In3GaAl2P6 [Cm]; DFT-PBEsol; atomic volume 23 A^3/atom